Computed values

the aqueous conversion of [In(H3SiO4)2(H2O)5]⁺ (pentagonal bipyramidal, singlet, ligand bound by 2 O, protonated at O ×6) to [In(H3SiO4)2(H2O)4]⁺ (octahedral, singlet, ligand bound by 2 O, protonated at O ×6), balanced by liquid water; ligand, in any protonation state: silicate by PBE0-D3(BJ)/SMD//B3LYP-D4 with no outer waters (remark: not checked against measurements) → standard Gibbs free energy change at 25 °C -27.5 kJ/mol
amorphous HfO₂ sandwiched between Ti₃AlC(001) electrodes, Al atom (bonded to 1 O at 1.82 Å and 8 Ti at 2.70 to 3.16 Å; bonded to the added O; in the electrode's outer plane) at interstitial O (1.8 Å into the amorphous HfO2 from the electrode's outer plane) in a stack by r2SCAN (remark: one small model of the interface; the stack's own moments are left out) → Al Bader charge (ground state) -0.36 e
C in-diffusion saddle point for the Si termination of ZrSi₂(021), axes c < a < b, 1.6 C atoms/nm², between its most stable site on the surface and that up to 2.58 Å deep by rev-vdW-DF2 → ν⊥(C) (lower of two modes perpendicular to the path, fixed host) 427 cm⁻¹, C vib. freq. (fixed host, higher of 2 modes ⊥ to path) 646 cm⁻¹
bond-breaking step CH₃CH₂I* → CH₃CHI* + H* on bromine-precovered molybdenum (110), 5.3 Br nm⁻², slab cell with a surface area of 1.12 nm² by harmonic transition-state theory on optB88-vdW//rev-vdW-DF2 (remark: the same calculation in rev-vdW-DF2 missed its lab check on clean surfaces' barriers; the layer rearranges into a higher form than its reference, and a lower one may exist; the path may rise further; only an estimate, as no saddle converged; further bonds break past the saddle) → decadic logarithm of the forward rate coefficient in s⁻¹ at 200 °C -8.0, decadic logarithm of the forward rate coefficient in s⁻¹ at 300 °C -4.3, decadic logarithm of the forward rate coefficient in s⁻¹ at 400 °C -1.6